DFT results

| Crystal | Space group | System | Theory | Energy of formation [eV per atom] |
|---|---|---|---|---|
| monoclinic HfO(CO3) | P2_1/c, #14 | non-spin-polarized | r2SCAN+rVV10 | -2.54 |
| hexagonal Tc4CN | P-6m2, #187 | - | r2SCAN | -0.16 |